CoN (F-43m): calculated and measured properties

Lattice constant a. Calculations give 4.248 Å with DFT (PBE), 4.198 Å with DFT (PBEsol) and 4.22 Å with r2SCAN meta-GGA. In the lab it is 4.28 Å (zinc blende) and 4.297 Å (zincblende).